Computed values

With r2SCAN, we obtain for Sr6Nb2O11 (P1) a square of the largest thickness-shear coupling factor k of 0.5 %, a maximum effective transverse piezoelectric coefficient e<sub>31</sub>,f of 0.23 C/m² and a maximum thin-film energy harvesting figure of merit of 0.34 GPa. With r2SCAN+rVV10 and r2SCAN, we obtain for trigonal bismuth tellurium iodide (BiTeI) (P3m1, trigonal) a square of the largest thickness-shear coupling factor k of 2.0 %, a maximum effective transverse piezoelectric coefficient e<sub>31</sub>,f of 0.46 C/m² and a maximum thin-film energy harvesting figure of merit of 0.71 GPa. With r2SCAN, we obtain for monoclinic CuInAl<sub>4</sub>Se<sub>8</sub> (C2, monoclinic) a square of the largest thickness-shear coupling factor k of 0.7 %, a maximum effective transverse piezoelectric coefficient e<sub>31</sub>,f of 0.18 C/m² and a maximum thin-film energy harvesting figure of merit of 0.4 GPa. With r2SCAN and HSE06, we obtain for Cu2MnTiS4 (I-42m) a square of the largest thickness-shear coupling factor k of 0.5 %, a maximum effective transverse piezoelectric coefficient e<sub>31</sub>,f of 0.22 C/m² and a maximum thin-film energy harvesting figure of merit of 0.48 GPa. Calculations on tetragonal CdBeS<sub>2</sub> (I-42d, tetragonal) with r2SCAN yield a square of the largest thickness-shear coupling factor k of 0.8 %, a maximum effective transverse piezoelectric coefficient e<sub>31</sub>,f of 0.18 C/m² and a maximum thin-film energy harvesting figure of merit of 0.4 GPa. With r2SCAN+rVV10 and r2SCAN, we obtain for ZnIn2TeSe3 (P1) a square of the largest thickness-shear coupling factor k of 1.8 %, a maximum effective transverse piezoelectric coefficient e<sub>31</sub>,f of 0.22 C/m² and a maximum thin-film energy harvesting figure of merit of 0.48 GPa. Calculations on tetragonal Hf<sub>2</sub>RuPdSb<sub>2</sub> (I-42d, tetragonal) with r2SCAN yield a square of the largest thickness-shear coupling factor k of 0.6 %, a maximum effective transverse piezoelectric coefficient e<sub>31</sub>,f of 0.34 C/m² and a maximum thin-film energy harvesting figure of merit of 0.56 GPa. With r2SCAN+rVV10 and r2SCAN, we obtain for tetragonal magnesium indium telluride (MgIn<sub>2</sub>Te<sub>4</sub>) (I-4, tetragonal) a square of the largest thickness-shear coupling factor k of 1.1 %, a maximum effective transverse piezoelectric coefficient e<sub>31</sub>,f of 0.15 C/m² and a maximum thin-film energy harvesting figure of merit of 0.25 GPa. Calculations on TaFeRuGa (F-43m) with r2SCAN yield a square of the largest thickness-shear coupling factor k of 0.1 %, a maximum effective transverse piezoelectric coefficient e<sub>31</sub>,f of 0.33 C/m² and a maximum thin-film energy harvesting figure of merit of 0.23 GPa. Calculations on hexagonal Y<sub>3</sub>MgAlS<sub>7</sub> (P6<sub>3</sub>, hexagonal) with r2SCAN yield a square of the largest thickness-shear coupling factor k of 2.0 %, a maximum effective transverse piezoelectric coefficient e<sub>31</sub>,f of 0.39 C/m² and a maximum thin-film energy harvesting figure of merit of 1.1 GPa. Calculations on tetragonal MnSnGeO<sub>6</sub> (P4<sub>2</sub>nm, tetragonal) with r2SCAN+U and HSE06 yield a square of the largest thickness-shear coupling factor k of 0.1 %, a maximum effective transverse piezoelectric coefficient e<sub>31</sub>,f of 0.11 C/m² and a maximum thin-film energy harvesting figure of merit of 0.09 GPa. Calculations on orthorhombic AgScSe<sub>2</sub> (P2<sub>1</sub>2<sub>1</sub>2<sub>1</sub>, orthorhombic) with r2SCAN yield a square of the largest thickness-shear coupling factor k of 0.4 %, a maximum effective transverse piezoelectric coefficient e<sub>31</sub>,f of 0.19 C/m² and a maximum thin-film energy harvesting figure of merit of 0.18 GPa.